CsNbCl₃ [P6₃/mmc]
functional: PET-OMat-S (machine-learned potential)
K0: 16 GPa

BaMgPb [P4/nmm]
functional: HISS
K0: 31 GPa

La₂Cu₂S₅ [P4₂/m]
functional: DFT (r2SCAN)
K0: 72 GPa

Cd₅Hg₂S₇ [R3m]
functional: Stillinger-Weber (force field)
K0: 63 GPa